Compound & Symmetry & System & Method & Remark & Result \\
\hline
IrO2 & P42/mnm & P trapped at a vacancy of O, P next to 3 Ir and 1 O, including the vacancy's formation, P taken from PH3 with release of H2, removed O referred to the pure element & RPBE on rescaled r²SCAN geometries & not checked against measurements & energy of solution ΔE$_{sol}$ (ZPE not included) 2.30 eV; zero-point-corrected dissolution energy (zero-point term from r²SCAN) 2.16 eV \\
antiferroelectric PbZrO$_3$ & - & Zr-site Ge & r²SCAN with HSE06 band edges & a further charge may be stable & lowest stable defect charge state -2 e \\
amorphous HfO$_2$ surface carrying 6.7 × 10¹⁴ OH/cm² & - & band of the antisymmetric Hf-O stretch of OH bonded to two Hf (one mode per cell) at the reacting site before the step O-H* + O-HfCl3* → (O)2HfCl2* + HCl (earlier: HfCl4 binds at O-H and loses Cl as HCl), lateral cell size 1.2 nm² & r²SCAN+rVV10 & such values missed their lab check in r2SCAN+rVV10; one small patch, and a learned potential made the glass & harmonic normal-mode frequency 515 cm⁻¹ \\
bare α-Al2O3(0001) & - & band of the symmetric N-C stretch of CH3 bonded to N (mixed with the rock of CH3 bonded to N; the higher in wavenumber of 2 such; one mode per cell) at the reacting site after the step SiMe2(NMe2)2 → SiMe2(NMe2)* + NMe2*, 1.4 nm² cell & GGA-PBEsol & other bonds also changed, which the equation doesn't show; the product may have lower forms & bond length averaged over the stretching bonds 1.441 Å \\
dicobalt hexacarbonyl tert-butylacetylene adsorbed on Ge(100)-(2×1), with one Cl on each dimer atom & - & associative (non-dissociative) adsorption at 0.78 nm⁻² & r²SCAN+rVV10 & - & shortest nonbonded distance from H of the adsorbed species to Cl of the substrate surface 2.85 Å \\
zero-bias junction of FE Hf$_{0.5}$Zr$_{0.5}$O$_2$(001) (Pca2_1) with Ta-terminated TaN(111) on both sides & - & 8 cation planes thick, ordered alloy, rock-salt TaN strained to fit the film, abrupt single-domain model, polarization counted from cubic fluorite, with 1/2 O removed for each outermost cation at its top interface & LDA on r²SCAN+rVV10 geometries & not checked against measurements; an electrode reconstructed & up-minus-down polarization difference in n-type SBH, averaged over both electrodes -0.68 eV; energy of the up-polarized state relative to the down-polarized state 0.05 J/m² \\
zinc-blende GaAs & F$\bar{4}$3m & P in an interstitial position, q = -1 & HSE06 hybrid DFT & from a small supercell, whose images affect the defect strongly & 3rd shortest P–Ga interatomic distance 3.02 Å; k$_{stretch}$(P–Ga) for the 3rd nearest Ga 1.0 eV/Å²; P–As distance to the 2nd nearest As atom 3.07 Å; k$_{stretch}$(P–As) for the 2nd closest As atom to P 1.5 eV/Å²; 3rd shortest P–As interatomic distance 3.23 Å; k$_{stretch}$(P–As) for the 3rd nearest As 1.4 eV/Å² \\
amorphous Si$_2$N$_2$O terminated with 1.7 NH$_2$, 3.4 OH and 3.4 NH per nm² & - & O atom (in HO2; bonded to O, and to Si of the surface) of the adsorbed product of the step NH2* + H2O2 → OOH* + NH3, at a coverage of 0.85/nm² & r²SCAN ΔSCF on r²SCAN+rVV10 geometries & not checked against measurements; one small patch, and a learned potential made the glass; the surface is metastable, as it has a lower form; the product may have lower forms & O 1s initial-state CLS relative to the O bonded to H and O in the free H$_2$O$_2$ molecule -0.41 eV \\